Computed values

GFN1-xTB (tight binding) run on Pt4HfSe9Te (P3m1, No. 156), under biaxial strain of +2.4% in the (0001) plane (remark: doubtful: it relaxed to a cell whose proportions differ from the given one's by over 8%) finished: D(E) averaged from about 0.4 eV below to about 0.4 eV above EF = 0.611 states/eV per atom, strain energy = 6.155 meV per atom, average of the two in-plane principal stresses (tension taken as positive) = 2.110 GPa
DFT (PBEsol) run on In3Nb5 (Cmmm, No. 65) finished: average volume per atom = 18.6 Å^3/atom